F atom transfer from adsorbed SiCl3F to the Si-terminated C54-TiSi2(111) surface, leaving SiCl3*
functional: harmonic transition-state theory on r2SCAN+rVV10//rev-vdW-DF2
remark: the same calculation in rev-vdW-DF2 missed its lab check on barriers; DFT didn't follow the whole path
log10 k_fwd (s⁻¹) at 200 °C: 3.3
log10 k_fwd (s⁻¹) at 300 °C: 4.9
log10 k_fwd (s⁻¹) at 400 °C: 5.9
log10 of the reverse reaction rate per site in s⁻¹ at unit coverages and 300 °C: 2.9
base-10 logarithm of the reactive sticking coefficient at 300 °C: -8.3

decomposition of the HF adsorbate to F and H adatoms on silicon-terminated NiSi2(111)
functional: harmonic transition-state theory on RPBE//rev-vdW-DF2
log10 k_fwd (s⁻¹) at 200 °C: 6.0
log10 k_fwd (s⁻¹) at 300 °C: 7.0
log10 k_fwd (s⁻¹) at 400 °C: 7.7
log10 of the reverse reaction rate per site in s⁻¹ at unit coverages and 300 °C: -4.7
base-10 logarithm of the reactive sticking coefficient at 300 °C: -6.3

the reaction AlH2(iPr-amd)* → AlH(iPr-amd)* + H* on Al/Ni-terminated NiAl(110), iPr-amd: N,N'-diisopropylacetamidinate
functional: harmonic transition-state theory on RPBE//rev-vdW-DF2
log10 k_fwd (s⁻¹) at 200 °C: 12.7
log10 k_fwd (s⁻¹) at 300 °C: 12.8
log10 k_fwd (s⁻¹) at 400 °C: 12.9
log10 of the reverse reaction rate per site in s⁻¹ at unit coverages and 300 °C: 11.5
base-10 logarithm of the reactive sticking coefficient at 300 °C: 0.0

CFCO(ads) → CF(ads) + CO(ads) on Ru(0001)
functional: harmonic transition-state theory on optB88-vdW//rev-vdW-DF2
remark: the same calculation in rev-vdW-DF2 missed its lab check on barriers
log10 k_fwd (s⁻¹) at 200 °C: 10.8
log10 k_fwd (s⁻¹) at 300 °C: 11.3
log10 k_fwd (s⁻¹) at 400 °C: 11.6
log10 of the reverse reaction rate per site in s⁻¹ at unit coverages and 300 °C: -1.8

Al–amidinate cleavage on Al/Co-terminated CoAl(110) (Al(CH3CH(CH2)CH3)2(Me-amd)* → Al(CH3CH(CH2)CH3)2* + Me-amd*), Me-amd: N,N'-dimethylacetamidinate
functional: harmonic transition-state theory on optB88-vdW//rev-vdW-DF2
remark: the same calculation in rev-vdW-DF2 missed its lab check on barriers; the program warned about an electronic state
log10 k_fwd (s⁻¹) at 200 °C: 11.3
log10 k_fwd (s⁻¹) at 300 °C: 11.6
log10 k_fwd (s⁻¹) at 400 °C: 11.8

dissociation of adsorbed Mo(CH3)Cl into adsorbed Mo(CH3) and Cl on Mo(110)
functional: harmonic transition-state theory on optB88-vdW//rev-vdW-DF2
remark: the same calculation in rev-vdW-DF2 missed its lab check on barriers; an earlier saddle may be higher
log10 k_fwd (s⁻¹) at 200 °C: 8.6
log10 k_fwd (s⁻¹) at 300 °C: 9.3
log10 k_fwd (s⁻¹) at 400 °C: 9.8
log10 of the reverse reaction rate per site in s⁻¹ at unit coverages and 300 °C: 11.4

hfac* → CF3C(O)CC(CF3)O* + H* on the Ir(111) surface, hfac: hexafluoroacetylacetonate
functional: harmonic transition-state theory on r2SCAN+rVV10//rev-vdW-DF2
remark: the same calculation in rev-vdW-DF2 missed its lab check on barriers
log10 k_fwd (s⁻¹) at 200 °C: 7.4
log10 k_fwd (s⁻¹) at 300 °C: 8.5
log10 k_fwd (s⁻¹) at 400 °C: 9.3
log10 of the reverse reaction rate per site in s⁻¹ at unit coverages and 300 °C: 6.3

surface reaction PtCl_ads → Pt_ads + Cl_ads on the Si termination of PtSi(011) (cell parameters b < a < c)
functional: harmonic transition-state theory on optB88-vdW//rev-vdW-DF2
remark: the same calculation in rev-vdW-DF2 missed its lab check on barriers; an earlier saddle may be higher
log10 k_fwd (s⁻¹) at 200 °C: 8.5
log10 k_fwd (s⁻¹) at 300 °C: 9.1
log10 k_fwd (s⁻¹) at 400 °C: 9.5
log10 of the reverse reaction rate per site in s⁻¹ at unit coverages and 300 °C: 6.5

reaction SiClI(a) → SiI(a) + Cl(a) on δ-Ni2Si(100), Ni termination, b < a < c axis convention
functional: harmonic transition-state theory on RPBE//rev-vdW-DF2
remark: an adsorbate has partly split
log10 k_fwd (s⁻¹) at 200 °C: 5.2
log10 k_fwd (s⁻¹) at 300 °C: 6.4
log10 k_fwd (s⁻¹) at 400 °C: 7.3

MoO(OH)Cl2(ads) → MoOCl2(ads) + OH(ads) on Mo3Si(110) with Si termination
functional: harmonic transition-state theory on optB88-vdW//rev-vdW-DF2
remark: the same calculation in rev-vdW-DF2 missed its lab check on barriers
log10 k_fwd (s⁻¹) at 200 °C: 9.0
log10 k_fwd (s⁻¹) at 300 °C: 9.8
log10 k_fwd (s⁻¹) at 400 °C: 10.3
log10 of the reverse reaction rate per site in s⁻¹ at unit coverages and 300 °C: 8.4

splitting of surface-bound AlH3(N(CH3)3) into surface-bound AlH3 and N(CH3)3 fragments on the (111) face of nickel
functional: harmonic transition-state theory on rev-vdW-DF2
remark: this method missed its lab check on barriers; it probably has a faster way to split; no saddle, and the path may rise further
log10 k_fwd (s⁻¹) at 200 °C: -2.1
log10 k_fwd (s⁻¹) at 300 °C: 0.6
log10 k_fwd (s⁻¹) at 400 °C: 2.6
log10 of the reverse reaction rate per site in s⁻¹ at unit coverages and 300 °C: 6.9
base-10 logarithm of the reactive sticking coefficient at 300 °C: 0.0

dissociation of adsorbed SiHI2 into SiI2* and H* on Si-terminated TaSi2(10-12)
functional: harmonic transition-state theory on RPBE//rev-vdW-DF2
log10 k_fwd (s⁻¹) at 200 °C: 11.3
log10 k_fwd (s⁻¹) at 300 °C: 11.6
log10 k_fwd (s⁻¹) at 400 °C: 11.8
log10 of the reverse reaction rate per site in s⁻¹ at unit coverages and 300 °C: 10.4

*ScI2 + *H → *ScI + *HI on the mixed Al/Sc-terminated Al3Sc(111) surface
functional: harmonic transition-state theory on RPBE//rev-vdW-DF2
remark: no saddle, and the path may rise further
log10(k_f/s⁻¹) at 200 °C, per site at unit coverages: -12.4
log10(k_f/s⁻¹) at 300 °C, per site at unit coverages: -7.7
log10(k_f/s⁻¹) at 400 °C, per site at unit coverages: -4.3

loss of chlorine to the surface, cyclo[CH(SiCl3)CHCHCHCH]* → cyclo[CH(SiCl2)CHCHCHCH]* + Cl*, on Ru/Si-terminated CsCl-type RuSi(110)
functional: harmonic transition-state theory on r2SCAN+rVV10//rev-vdW-DF2
remark: the same calculation in rev-vdW-DF2 missed its lab check on barriers; DFT didn't follow the whole path
log10 k_fwd (s⁻¹) at 200 °C: -3.0
log10 k_fwd (s⁻¹) at 300 °C: -0.2
log10 k_fwd (s⁻¹) at 400 °C: 1.8
log10 of the reverse reaction rate per site in s⁻¹ at unit coverages and 300 °C: -7.1
base-10 logarithm of the reactive sticking coefficient at 300 °C: -6.2

the reaction Rh(EtCp)(cod)* + O* → Rh(cyclo[C(CHCH3)CHCHCHCH])(cod)* + OH* on Rh(111), cod: 1,5-cyclooctadiene
functional: harmonic transition-state theory on optB88-vdW//rev-vdW-DF2
remark: the same calculation in rev-vdW-DF2 missed its lab check on barriers; the barrier may be too low, as DFT didn't follow the whole path
log10(k_f/s⁻¹) at 200 °C, per site at unit coverages: 3.0
log10(k_f/s⁻¹) at 300 °C, per site at unit coverages: 4.7
log10(k_f/s⁻¹) at 400 °C, per site at unit coverages: 5.9
log10 of the reverse reaction rate per site in s⁻¹ at unit coverages and 300 °C: -8.2

reaction Mo(CH3NCH2)* → Mo* + CH3NCH2* on Si-terminated tetragonal MoSi2(112)
functional: harmonic transition-state theory on rev-vdW-DF2
remark: this method missed its lab check on barriers; no saddle was found on the path
log10 k_fwd (s⁻¹) at 200 °C: -1.1
log10 k_fwd (s⁻¹) at 300 °C: 1.7
log10 k_fwd (s⁻¹) at 400 °C: 3.7
log10 of the reverse reaction rate per site in s⁻¹ at unit coverages and 300 °C: 9.0

elementary step CH2NH2* → CH2NH* + H* at the Al/Rh-terminated (110) surface of RhAl
functional: harmonic transition-state theory on RPBE//rev-vdW-DF2
log10 k_fwd (s⁻¹) at 200 °C: 3.7
log10 k_fwd (s⁻¹) at 300 °C: 5.3
log10 k_fwd (s⁻¹) at 400 °C: 6.5
log10 of the reverse reaction rate per site in s⁻¹ at unit coverages and 300 °C: 5.3

Al(C2H5)3(ads) → Al(C2H5)2(ads) + C2H5(ads) on Al3Ta(110) with Al termination
functional: harmonic transition-state theory on optB88-vdW//rev-vdW-DF2
remark: the same calculation in rev-vdW-DF2 missed its lab check on barriers; it probably has a faster way to split; an earlier saddle may be higher
log10 k_fwd (s⁻¹) at 200 °C: 12.8
log10 k_fwd (s⁻¹) at 300 °C: 12.9
log10 k_fwd (s⁻¹) at 400 °C: 13.0
log10 of the reverse reaction rate per site in s⁻¹ at unit coverages and 300 °C: 11.8
base-10 logarithm of the reactive sticking coefficient at 300 °C: 0.0

reaction Hacac* → acac* + H* on Ni/Si-terminated NiSi(111), Hacac: acetylacetone (enol), acac: acetylacetonate
functional: harmonic transition-state theory on rev-vdW-DF2
remark: this method missed its lab check on barriers
log10 k_fwd (s⁻¹) at 200 °C: 12.0
log10 k_fwd (s⁻¹) at 300 °C: 12.3
log10 k_fwd (s⁻¹) at 400 °C: 12.5
log10 of the reverse reaction rate per site in s⁻¹ at unit coverages and 300 °C: 1.5
base-10 logarithm of the reactive sticking coefficient at 300 °C: 0.0

elementary step AlH2* → AlH* + H* at the Al/Ir-terminated (110) surface of IrAl
functional: harmonic transition-state theory on optB88-vdW//rev-vdW-DF2
remark: the same calculation in rev-vdW-DF2 missed its lab check on barriers; a bond is so stretched that an adsorbate may be little more than its pieces
log10 k_fwd (s⁻¹) at 200 °C: 11.7
log10 k_fwd (s⁻¹) at 300 °C: 12.0
log10 k_fwd (s⁻¹) at 400 °C: 12.2

elementary step CH3C(CH2)NCCH* → CH3C(CH)NCCH* + H* at the Co/Si-terminated (100) surface of CoSi
functional: harmonic transition-state theory on optB88-vdW//rev-vdW-DF2
remark: the same calculation in rev-vdW-DF2 missed its lab check on barriers
log10 k_fwd (s⁻¹) at 200 °C: 6.1
log10 k_fwd (s⁻¹) at 300 °C: 7.4
log10 k_fwd (s⁻¹) at 400 °C: 8.3
log10 of the reverse reaction rate per site in s⁻¹ at unit coverages and 300 °C: 8.0

the reaction Ti(CH3)2(Cp)* → Ti(CH3)2* + (Cp)* on Al-terminated Al3Ti(110)
functional: harmonic transition-state theory on rev-vdW-DF2
remark: this method missed its lab check on barriers; only an estimate, as no saddle converged
log10 k_fwd (s⁻¹) at 200 °C: 0.9
log10 k_fwd (s⁻¹) at 300 °C: 3.0
log10 k_fwd (s⁻¹) at 400 °C: 4.5
log10 of the reverse reaction rate per site in s⁻¹ at unit coverages and 300 °C: 6.1

the reaction Ta(CH3)(NH)Cl2* → Ta(CH3)NCl2* + H* on N-terminated ε-TaN(10-11)
functional: harmonic transition-state theory on RPBE//rev-vdW-DF2
remark: the barrier may be far too high, as the path may not begin at the reactant's lowest pose
log10 k_fwd (s⁻¹) at 200 °C: 1.6
log10 k_fwd (s⁻¹) at 300 °C: 3.8
log10 k_fwd (s⁻¹) at 400 °C: 5.4
log10 of the reverse reaction rate per site in s⁻¹ at unit coverages and 300 °C: -3.0

the reaction cyclo[CCHCHCHCH]* → CHCHCHCHC* on Si-terminated TiSi(210) (axes b < c < a)
functional: harmonic transition-state theory on r2SCAN+rVV10//rev-vdW-DF2
remark: the same calculation in rev-vdW-DF2 missed its lab check on barriers; a much lower path may exist
log10 k_fwd (s⁻¹) at 200 °C: -4.6
log10 k_fwd (s⁻¹) at 300 °C: -1.4
log10 k_fwd (s⁻¹) at 400 °C: 0.8
log10 of the reverse rate constant in s⁻¹ at 300 °C: 0.3

the reaction AlH2(Cp)* → AlH2* + (Cp)* on Al-terminated γ-TiAl(110)
functional: harmonic transition-state theory on r2SCAN+rVV10//rev-vdW-DF2
remark: the same calculation in rev-vdW-DF2 missed its lab check on barriers; a bond is so stretched that an adsorbate may be little more than its pieces; the slab's lower magnetic state isn't used
log10 k_fwd (s⁻¹) at 200 °C: 4.3
log10 k_fwd (s⁻¹) at 300 °C: 5.8
log10 k_fwd (s⁻¹) at 400 °C: 6.8

dissociation of adsorbed CH3CCH2 into CH2CCH2* and H* on Al-terminated RuAl(100)
functional: harmonic transition-state theory on r2SCAN+rVV10//rev-vdW-DF2
remark: the same calculation in rev-vdW-DF2 missed its lab check on barriers
log10 k_fwd (s⁻¹) at 200 °C: -2.1
log10 k_fwd (s⁻¹) at 300 °C: 0.4
log10 k_fwd (s⁻¹) at 400 °C: 2.1
log10 of the reverse reaction rate per site in s⁻¹ at unit coverages and 300 °C: 3.1

reaction of adsorbed Mo(NH2)I2 with adsorbed H to produce adsorbed Mo(NH2)I and HI on the Mo/N-terminated (001) surface of β-Mo2N
functional: harmonic transition-state theory on r2SCAN+rVV10//rev-vdW-DF2
remark: the same calculation in rev-vdW-DF2 missed its lab check on barriers; the program warned about an electronic state; the barrier may be far too high, as the path may not begin at the reactant's lowest pose; probably too high; only an estimate, as no saddle converged
log10(k_f/s⁻¹) at 200 °C, per site at unit coverages: -11.9
log10(k_f/s⁻¹) at 300 °C, per site at unit coverages: -7.3
log10(k_f/s⁻¹) at 400 °C, per site at unit coverages: -4.1
log10 of the reverse reaction rate per site in s⁻¹ at unit coverages and 300 °C: 10.5